reaction TaBr5(g) + 7/3 [AlCl3]2(g) + 7 H2(g) → Al3Ta(s) + 5/3 AlBr3(g) + 14 HCl(g)
functional: ωB97M-V with measured sublimation enthalpies and rev-vdW-DF2's formation energy of the solid
remark: this method missed its lab check
reaction enthalpy at 298 K: 14.44 eV

reaction 1/2 [RhCl3]2(g) + 3/4 Si2H6(g) → Rh(s) + 3/2 SiCl2(g) + 9/4 H2(g)
functional: ωB97M(2) with measured sublimation enthalpies
remark: the same calculation in ωB97M-V missed its lab check
reaction enthalpy at 298 K: -2.47 eV

reaction Ir(cod)Cp(g) + 35/4 CH3OH(g) → Ir(s) + 35/4 CO(g) + 13 CH4(g), cod: 1,5-cyclooctadiene
functional: ωB97M(2) with measured sublimation enthalpies
remark: the same calculation in ωB97M-V missed its lab check
reaction enthalpy at 298 K: -3.47 eV

reaction Mo(N(CH3)2)4(g) + 8 H2O(g) → Mo(s) + 8 CO(g) + 20 H2(g) + 2 N2(g)
functional: ωB97M(2) with measured sublimation enthalpies
remark: the same calculation in ωB97M-V missed its lab check
reaction enthalpy at 298 K: 10.01 eV

reaction RuCp2(g) + 9 O2(g) → Ru(s) + 8 CO2(g) + 2 CO(g) + 5 H2(g)
functional: ωB97M-V with measured sublimation enthalpies
remark: this method missed its lab check
reaction enthalpy at 298 K: -36.51 eV

the reaction Ni(EtCp)2(g) + 3 AlH3(N(CH3)3)(g) → NiAl3(s) + 2 cyclo[C(CHCH3)CHCHCHCH](g) + 3 N(CH3)3(g) + 11/2 H2(g)
functional: ωB97M-V with measured sublimation enthalpies and rev-vdW-DF2's formation energy of the solid
remark: this method missed its lab check
reaction enthalpy at 298 K: 0.43 eV

reaction Ru(acac)2(CO)2(g) + SiH3CH3(g) → RuSi(s) + 7/5 CH2CCCCH2(g) + 6 CO(g) + 36/5 H2(g), acac: acetylacetonate
functional: ωB97M(2) with measured sublimation enthalpies and rev-vdW-DF2's formation energy of the solid
remark: the same calculation in ωB97M-V missed its lab check
reaction enthalpy at 298 K: 10.92 eV

reaction Ni(CH2CHCH2)2(g) → Ni(s) + 3 C2H2(g) + 2 H2(g)
functional: ωB97M(2) with measured sublimation enthalpies
remark: the same calculation in ωB97M-V missed its lab check
reaction enthalpy at 298 K: 6.44 eV